According to HSE06-D3(BJ)//r2SCAN+rVV10, a neutral P atom on C's site in H-covered 3C-SiC(001)-2×1 (1.52 nm² cell) (remark: r2SCAN+rVV10 missed its lab check; a carrier lies partly on the slab's underside; its electronic state is in doubt) has an energy of segregation from the 8th to the 2nd atomic layer (negative when favoured) of -0.49 eV, a segregation energy from the eighth atomic layer to the fourth atomic layer (between the dimer rows) (negative if favourable) of -0.08 eV, a segregation energy from the eighth atomic layer to the fourth atomic layer (under a dimer row) (negative if favourable) of 0.44 eV and an E_seg(8→6) (negative = favourable) of 0.18 eV.
At the RPBE//rev-vdW-DF2 level, the bond-breaking step CH3OH* → CH3* + OH* on Mo(110) with a pre-adsorbed (EtCp) layer of 2.3 nm⁻² (periodic surface cell of 1.75 square nanometres) (remark: the reactant is unbound in this method, so this means little) shows an E_TS − E_IS, with the adsorbed reactant as initial state of 1.50 eV.
According to PBEsol on HSE06 geometries, Pt on Si's site next to Sb on Si's site in diamond cubic Si [Fd-3m] (charge 0, spin 1/2, about Cs symmetry, nucleus: Si with 4 Si at 2.35 to 2.37 Å, 5.94 Å from the atom with the most spin, mean of 2 alike) has a Voronoi atomic spin population ρ of 0.020 electrons.
According to transition-state theory on PBEsol, one Mn adatom at the A step of Rh(111), the step with a square microfacet (remark: the same calculation in r2SCAN+rVV10 missed its lab check on barriers) has a terrace hopping rate per path at 25 °C of 9.8e+09 s⁻¹, a terrace hopping rate per path at 100 °C of 2.9e+10 s⁻¹ and a terrace hopping rate per path at 250 °C of 1e+11 s⁻¹.